First-principles data

* ZrNi₂Al₅(100) (space group #139), thickness t = 8.0 Å: r2SCAN vacuum work function 4.4 eV